Simulation summary

ωB97X-D3(BJ) gives gaseous RhHCl2 (name: dichlorohydridorhodium) (remark: a ground state's spin is unsure) a harm. freq. (mode 1/6, ascending) of 70 1/cm, a harm. freq. (mode 2/6, ascending) of 108 1/cm, a harm. freq. (mode 3/6, ascending) of 355 1/cm, a harm. freq. (mode 4/6, ascending) of 438 1/cm, a harm. freq. (mode 5/6, ascending) of 595 1/cm and a harm. freq. (mode 6/6, ascending) of 2284 1/cm.

LAK on r2SCAN geometries predicts that an O atom (bonded to 2 In and 2 Zn; 3.69 Å from the defect) at interstitial H (charge +1; as a hydroxyl; nearest metals Zn at 2.5 Å, Ga at 2.6 Å, In at 2.6 Å, Zn at 2.9 Å and In at 3.1 Å) in amorphous InGaZnO4 generated with a cooling rate of 270 K/ps (remark: such values missed their lab check; a learned potential made the glass) has a ¹⁷O NMR quadrupolar coupling parameter C_Q of 2.96 MHz.

RPBE//r2SCAN+rVV10 predicts that the reaction O-MoCl4* + AlHMe2 → O-MoHCl3* + AlMe2Cl (ligand swap with a co-reactant; following O-H* + MoCl5 → O-MoCl4* + HCl; the grafted Mo is bonded to one O of the surface) on OH-terminated α-cristobalite SiO2(101), 4.9 single SiOH/nm² (1.63 nm² cell) (remark: not checked against measurements) has an E_ads before reaction (negative = bound) of -0.91 eV, an overall reaction energy, from separated reactants to separated products of -0.94 eV, a reaction energy to the adsorbed product state, referenced to the separated reactants, before desorption of -0.93 eV and a desorption energy of the gaseous product of -0.01 eV.

transition-state theory on PBE0-D3(BJ)//ωB97M-V predicts that the gas-phase reaction ZnBr2 + H2O → ZnBr(OH) + HBr (remark: not checked against measurements; the saddle lies below the separated products; the barrier from the reactants' complex may be much higher) has a lg(k′/s⁻¹) at 200 °C and 100 Pa coreactant partial pressure, pseudo-first-order of -4.2, a lg(k′/s⁻¹) at 300 °C and 100 Pa coreactant partial pressure, pseudo-first-order of -2.3 and a lg(k′/s⁻¹) at 400 °C and 100 Pa coreactant partial pressure, pseudo-first-order of -1.3.

r2SCAN ΔSCF on r2SCAN+rVV10 geometries predicts that an O atom (in O2; bonded to O, and to Si of the surface) of reacted O3 (split into O (on Si) and O2 (on N and Si)) on bare β-Si3N4 (0001) surface (coverage 0.67 per nm²) (remark: not checked against measurements; the surface is metastable, as it has a lower form; other products may be lower) has an initial-state part of the O 1s shift (relative to O bonded to 2 O in gaseous O3) of -7.01 eV.

r2SCAN molecular dynamics predicts that one impact of a neutral 25 eV H atom on bare Cu(111) (incident along the normal, on a line that passes 0.71 Å from Cu at the top and 1.90 Å from Cu at the top, slab at 0 K) (remark: not checked against measurements; the total energy wasn't well conserved; the error in the total energy is over a tenth of the energy lost; the slab is thin for this impact; one trajectory, not a mean; leaves out the loss to the electrons, which may be larger) has a kinetic energy of the transmitted H of 22.83 eV and a share of its energy that the transmitted H keeps of 91.3 %.

harmonic transition-state theory on optB88-vdW//rev-vdW-DF2 predicts that CO* → C* + O* on CO-precovered Mo(110) (7.1 CO/nm²) (1.12 nm² cell) (remark: the same calculation in rev-vdW-DF2 missed its lab check on clean surfaces' barriers; the layer rearranges into a higher form than its reference, and a lower one may exist; the barrier may be too high, as the path starts above the reactants' lowest state) has a log10 k_b (s⁻¹ per site, unit coverages) at 300 °C of -11.8.

RPBE-D3//r2SCAN+rVV10 predicts that SiCl4 on hydroxylated wz-ZnO(10-10) (3.0 terminal OH, 3.0 bridging OH, 3.0 H2O per nm²) (coverage 0.75 per nm², intact) (remark: not checked against measurements; partly dissociated, with a bond stretched by over 18%; at best metastable, as a reacted form is lower in r2SCAN+rVV10; a bond of the surface opens) has a binding energy to the surface (negative if bound) of -0.18 eV.

r2SCAN-D4//PBE0-D3(BJ) predicts that the gas-phase reaction Zr(OtBu)4 + H2O → Zr(OH)(OtBu)3 + tBuOH (remark: not checked against measurements) has a ΔH_rxn at 298 K of 15.0 kJ/mol.

r2SCAN+rVV10 gives the etch step *HfBr + HBr(g) → *HfBr-Br + H (on 1 O) (HBr splitting its H-Br bond; once the site has reacted with 1 HBr) on bare (001) surface of monoclinic HfO2 (1.06 nm² cell) (remark: not checked against measurements; the surface is metastable, as it has a lower form) an E_ads before reaction (negative = bound) of -0.54 eV and a reaction energy ΔE_r from the isolated reactants to the product of -1.23 eV.

HSE06 gives Ge_Al in corundum (Al2O3) (charge -2, spin 1/2, about C3 symmetry, nucleus: Al with 6 O at 1.84 to 2.00 Å, 4.52 Å from the atom with the most spin, mean of 3 alike) (remark: this charge is never the stable one; the isotropic part lacks core polarization) a smallest-magnitude principal component of A(²⁷Al) of 5.38 MHz, a principal ²⁷Al hyperfine coupling of second-largest magnitude of 5.61 MHz and a largest-magnitude principal value of the ²⁷Al hyperfine tensor of 7.22 MHz.

rev-vdW-DF2 gives the band of the Si-N stretch of N bonded to three Al and Si (mixed with the skeletal bend at Al bonded to four N; one mode per cell) at the reacting site after the step SiMe3(NMe2) → SiMe3* + NMe2* on bare AlN(10-10) (0.9 nm² cell) (remark: not checked against measurements; the product may have lower forms) an infrared band strength per cell for out-of-plane polarisation of 37 km/mol.

optB88-vdW//rev-vdW-DF2 predicts that brookite TiO2 (remark: not checked against measurements) has a Δ_fG at T = 200 °C, harmonic, referenced to Ti(s) + O2(g) at p(O2) = 1 bar of -2.995 eV atom⁻¹, a Δ_fG at T = 300 °C, harmonic, referenced to Ti(s) + O2(g) at p(O2) = 1 bar of -2.932 eV atom⁻¹ and a Δ_fG at T = 400 °C, harmonic, referenced to Ti(s) + O2(g) at p(O2) = 1 bar of -2.871 eV atom⁻¹.

LDA on r2SCAN+rVV10 geometries gives a free-standing (01-11) film of 6 cation layers cut from hexagonal (P-3m1) La2O3 (indexed on a 3.9 × 3.9 × 6.1 Å cell, 2×1 cell, with 1 H2O taken up on each face per 55 Å² cell) (remark: the same calculation in r2SCAN+rVV10 missed its lab check) a surface energy γ (mean of both faces, relative to the crystal and free H2O at 0 K) of 0.30 J/m2 and a binding energy per adsorbed H2O relative to the pristine film (negative for favorable binding) of -1.912 eV.

r2SCAN+rVV10 predicts that a short-circuited Pt(111)/wurtzite Al0.67Sc0.33N(0001)/Pt(111) capacitor (8 cation planes thick, ordered alloy with zigzag chains of the rarer cation, fcc Pt strained to fit the film, abrupt single-domain model, with 1/3 N removed and 1/3 O added for each outermost cation at its top interface, polarized away from the top interface) (remark: the same calculation in HSE06 missed its lab check) has an electron SBH at the interface on the tail side of the polarization vector of 2.01 eV, a φ_Bn at the interface where P points from the film into the electrode of 2.21 eV, a hole barrier Φ_h at the interface with negative bound polarization charge of 1.34 eV and a hole barrier height for polarization directed toward the interface of 1.14 eV.

RPBE at r2SCAN's lattice gives the H_i-Be_Ga complex in monoclinic Ga2O3 (charge 0, at a 4-fold site of Ga, Cs symmetry, local vibrational mode: the 3rd highest of 3) (remark: its lab check passed, but had no case like this; may lie within the host's longitudinal optical band) a harm. freq. of 857 1/cm.

r2SCAN + T-matrix and Boltzmann transport predicts that Mo_i in diamond cubic Si (No. 227) (neutral, 1e20 defects/cm³) (remark: this method missed its lab check) has a κ_L at 200 K of 97.1 W m-1 K-1, a κ_L at 400 K of 54.9 W m-1 K-1 and a κ_L at 600 K of 39.8 W m-1 K-1.

r2SCAN gives an O atom (bonded to 4 In; 2.63 Å from the defect) at an O vacancy (charge +2; the missing O was bonded to 3 In; nearest metals In at 2.2 Å, In at 2.2 Å, In at 2.8 Å, In at 3.3 Å and In at 3.6 Å) in amorphous In-Zn oxide (In:Zn = 2:1) (remark: not checked against measurements; a learned potential made the glass; includes a lasting rearrangement of the glass; without the cell's charged background, about 0.2 eV higher per unit of positive charge; with the core hole its sign may differ) an O 1s binding energy shift in the initial-state approximation, relative to the O mean in the pristine film of 0.95 eV and an initial-state chemical shift of the O 1s XPS binding energy from the same atom's defect-free value of 0.26 eV.

r2SCAN + SOC gives Zr2PbC MAX phase (r2SCAN structure) a ballistic conductance per unit area across the (0001) plane of 0.210 ×10¹⁵ S/m², a ballistic conductance per unit area across the (10-10) plane of 0.599 ×10¹⁵ S/m², a ballistic conductance per unit area across the (11-20) plane of 0.600 ×10¹⁵ S/m² and a ballistic conductance per unit area across the (10-11) plane of 0.593 ×10¹⁵ S/m².

transition-state theory with Eckart tunneling on ωB97M-V//ωB97X-D3(BJ) predicts that the gas-phase ligand exchange Ni(EtCp)2 + AlH3 → NiH(EtCp) + AlH2(EtCp) (remark: not checked against measurements; in ωB97M-V at 300 °C it's limited by the products' separation, so only an upper bound; overstated, as the saddle lies below the reactants) has a log₁₀ of the rate coefficient in cm³ molecule⁻¹ s⁻¹ at 100 °C in the high-pressure limit of -18.0, a log₁₀ of the rate coefficient in cm³ molecule⁻¹ s⁻¹ at 200 °C in the high-pressure limit of -15.5, a log₁₀ of the rate coefficient in cm³ molecule⁻¹ s⁻¹ at 300 °C in the high-pressure limit of -14.1 and a log₁₀ of the rate coefficient in cm³ molecule⁻¹ s⁻¹ at 400 °C in the high-pressure limit of -13.8.

r2SCAN-D4/SMD//B3LYP-D4 with 12 explicit outer waters gives the aqueous equilibrium [Cu(C2H5O7P2)(H2O)4]⁻ ⇌ [Cu(C2H5O7P2)(OH)(H2O)2]²⁻ + H2O + H⁺ (ligand, in any protonation state: 1-hydroxyethane-1,1-diphosphonate) (remark: the same calculation in ωB97M-V/SMD missed its lab check; the method's mean absolute error on like measurements is 2.6 log units) a negative base-10 logarithm of the acid dissociation constant at 25 °C of 5.2.

rev-vdW-DF2 gives NH3* on Si-terminated Mo5Si3(110) a ΔZPVE on adsorption of 0.11 eV, a net charge of the adsorbed species by Bader analysis of 0.07 e, an adsorption-induced work function change at a coverage of one adsorbate per 1.01 nm² of -0.71 eV and a highest adsorbate normal-mode frequency (harmonic approximation) of 3419 1/cm.

HSE06 + transition-state theory with a kT/h prefactor gives a regular O atom near the interface of amorphous HfO2 on amorphous InGaZn4O7 (1.0 Å into the amorphous HfO2 from interface 1, total charge +1, reaction: O-H → H on another O, sought towards the channel's middle) (remark: one path at one site in one model; not checked against measurements) an order of magnitude, log10(k/s⁻¹), of the forward rate with zero-point vibrational energy correction at 125 °C of 10.9, an order of magnitude, log10(k/s⁻¹), of the forward rate with zero-point vibrational energy correction at 400 °C of 12.0, a log10 of the ZPE-corrected reverse rate constant in s⁻¹ at 125 °C of 9.9 and a log10 of the ZPE-corrected reverse rate constant in s⁻¹ at 400 °C of 11.4.

HSE06 predicts that P_i in rutile MgF2 (with the pure elements as reservoirs) (remark: a lower state may be missing; not checked against measurements) has a midgap formation energy of 6.32 eV, a favoured charge state with the Fermi energy at the middle of the band gap of 1 e, a formation energy E_f of the defect with charge +3 for a Fermi level at the top of the valence band of -7.03 eV, a formation energy E_f of the defect with charge +2 for a Fermi level at the top of the valence band of -3.04 eV, a formation energy E_f of the defect with charge +1 for a Fermi level at the top of the valence band of 1.58 eV and a formation energy E_f of the defect with charge 0 for a Fermi level at the top of the valence band of 7.58 eV.

r2SCAN+rVV10//rev-vdW-DF2 gives the loss of one H atom from adsorbed CHCHCHC to the Rh(111) surface, leaving CCHCHC* and H* (remark: not checked against measurements; the slab's lower magnetic state isn't used) an energy of reaction with all species adsorbed separately of -0.31 eV.

r2SCAN+rVV10 predicts that a bilayer of α-In2Se3 (fourfold side up) on α-In2Se3 (fourfold side down) sliding from AbBcA BaCcB to AbBcA CbAaC stacking (under a vertical pressure of 0.5 GPa, sites lettered from the bottom, anions in capitals) (remark: this method missed its lab check; a layer's own planes slip at some shifts, so it may keep its form only by symmetry) has a shear soliton width (Frenkel-Kontorova model) of 3.11 nm.

harmonic transition-state theory on optB88-vdW//rev-vdW-DF2 gives Al(C2H5)Cl2(ads) → AlCl2(ads) + C2H5(ads) on RuAl(100) with Al termination (remark: the same calculation in rev-vdW-DF2 missed its lab check on barriers) a log10 k_f(200 °C) in s⁻¹ of 2.1, a log10 k_f(300 °C) in s⁻¹ of 3.9, a log10 k_f(400 °C) in s⁻¹ of 5.2, a log10 k_b (s⁻¹ per site, unit coverages) at 300 °C of 8.9 and a log10 of the reactive sticking probability at 300 °C of 0.0.

ωB97M-V/SMD//B3LYP-D4 with no outer waters gives the aqueous conversion of [MoO3(C6H4O2)]²⁻ (distorted trigonal bipyramidal, singlet, ligand bound by 2 phenolic O) to [MoO3(C6H4O2)(H2O)]²⁻ (octahedral, singlet, ligand bound by 2 phenolic O) (balanced by liquid water; ligand, in any protonation state: catecholate) (remark: not checked against measurements) a standard ΔG at 25 °C of 10.5 kJ/mol.

HSE06 gives W on Mo's site beside an adatom of H in free-standing monolayer 2H-MoS2 (remark: a charge is only barely stable; such values missed their lab check) a charge-state transition level (0/-) referenced to the VBM of 2.13 eV, a charge-state transition level (0/-) under the CBM of 0.09 eV and an absolute (0/-1) transition level (vacuum level = 0) of -4.25 eV.

PBE0-D3(BJ)//ωB97X-D3(BJ) gives the gas-phase ligand-exchange reaction Hf(CH3O)4 + Si2H6 → HfH(CH3O)3 + CH3OSiH2SiH3 (remark: not checked against measurements; the saddle lies below the separated products) a ΔH‡(298 K) relative to separated reactants on the singlet surface of 29.9 kJ/mol.

ωB97X-D3(BJ) predicts that the product complex of the gas-phase silylation Rh(cod)Cp + SiH4 → Rh(SiH3)(cod) + CpH (singlet; cod: 1,5-cyclooctadiene) has a molar entropy at 298 K and 1 bar referenced to the isolated reactants of -167.0 J/(mol K), a length of the additional C-Si bond between the two reactants of 3.04 Å, a bond order (Mayer) of the additional C···Si bonding interaction between the reactants of 0.12 and a sum of Hirshfeld charges on the atoms of the first reactant of 0.17 e.

LAK + Boltzmann transport with a constant mean free path predicts that BaRhIn2 (No. 63) (r2SCAN structure, axes a < c < b) (remark: the same calculation in r2SCAN missed its lab check) has a weak-field ordinary Hall coefficient at 295 K with the magnetic field along the a axis of -4.70 ×10⁻¹⁰ m³/C, an ordinary R_H at 295 K (H ∥ b, low-field limit, negative if electron-like) of 3.04 ×10⁻¹⁰ m³/C, an ordinary Hall resistivity per unit field ρ_H/B at 295 K for weak B along c (negative for electron-like conduction) of 3.17 ×10⁻¹⁰ m³/C and a directionally averaged low-field Hall coefficient R_0 at T = 295 K of 0.502 ×10⁻¹⁰ m³/C.